Calculated properties

Formula	System	Method	Remark	Binding energy (positive if bound) relative to 2 separate atoms of interstitial F 4.7 Å into the amorphous SiO2 (Fermi level at the CBM of monoclinic HfO2) [eV]
an O vacancy with added 2 F near the interface of monoclinic HfO2(001) on amorphous SiO2	2.0 Å into the amorphous SiO2 from interface 1	HSE06	one site in one model; a nearby site is lower; a lower state of another sort isn't counted; not checked against measurements	1.79